First-principles data

We ran r2SCAN+rVV10 on PbZrO3 (lead(II) zirconate) (space group R3c) and found that its density is 8.04 g/cm³, its energy above the lowest-energy combination of other phases is 27 meV atom⁻¹ and its cohesion energy is 6.29 eV/atom. Experimentally, PbZrO3 (Pbam) has a density of 8.3 g/cm³.

We ran r²SCAN on Sc2SeS (space group R3m) and found that its density is 4.39 g/cm³, its energy above the lowest-energy combination of other phases is 39 meV atom⁻¹, its cohesion energy is 5.36 eV/atom and its DOS(EF) is 0.14 per eV per atom.

When Cs2Hg3SiTe6 (space group C2/c) is calculated with HSE06, the calculated bandgap energy is 1.6 eV.

We ran r²SCAN on GdAu3O6 (space group P-3m1) and found that its calculated bandgap energy is 1.8 eV.